Within DFT-LDA, the point defect S_N in Ca2NCl [P-3m1] (1 in 9) (remark: doubtful) is found to have a total spin moment per cell of 0.015 Bohr magnetons and a largest single-site spin moment (m_max) of 0.001 Bohr magnetons.